Calculated properties

| Compound | Symmetry | Case | Method | Remark | Result |
|---|---|---|---|---|---|
| orthorhombic Bi<sub>2</sub>S<sub>2</sub>Se(010) surface | Immm, #71 | 11.1 Å thick film | TM | - | EA 4.1 eV |
| inverse Heusler Mn<sub>2</sub>CoGa(110) surface | - | 4.0 Å thick film | HISS | - | net magnetization 2.5 Bohr magnetons per atom |
| orthorhombic SiO<sub>2</sub> | Ama2, #40 | hydrogen-for-oxygen substitution (HO) (site 1 of 3), 1 of 32 replaced | DD-PBE0 | - | calculated energy separation between the highest filled and lowest empty states 4.945 eV; net spin magnetisation per cell 1 μ_B; max. atomic spin moment m<sub>s</sub> 0.101 μ_B |
| orthorhombic MgYCu | Pbcm, #57 | aluminum-for-magnesium substitution (AlMg), 1 of 8 replaced | optB88-vdW | doubtful: it includes the strain energy of another functional's geometry | substitutional energy -0.7 eV |
| tetragonal BaIrSnGe | P4/nmm, #129 | - | DFT-HSE06 | - | calculated electronic band gap 0.0 eV |
| WMoTe3Se | - | sheet | DFT-PBEsol | doubtful | valence band maximum below the vacuum level 4.8 eV |
| LaPdGa5 | P4/mmm | - | WC | - | electronic density of states near the Fermi level (within about 0.4 eV) 0.419 states/eV per atom |
| tetragonal LiBrF<sub>4</sub> | I-4, #82 | - | AM05 | - | calculated largest gap near E<sub>F</sub> 3.548 eV; calculated energy separation between the highest filled and lowest empty states 3.548 eV |